Computed values

r2SCAN molecular dynamics predicts that the recoil ejection of Si from the surface of rearranged form of bare β-Si3N4(0001) (kick along the outward normal to the Si atom, which has 3 Si-N bonds to the surface and lies 0.66 Å below the highest atom, 1.50 nm² cell at 0 K, one trajectory after a recoil of 17.81 eV, the departing fragment being the kicked atoms with any ligands that hung on them, less any that have broken away) has a force pulling the departing fragment back at t = 44.06 fs of 3.82 eV/Å, a force pulling the departing fragment back at t = 58.09 fs of 5.72 eV/Å, a force pulling the departing fragment back at t = 76.22 fs of 3.77 eV/Å and a force pulling the departing fragment back at t = 87.84 fs of 4.13 eV/Å.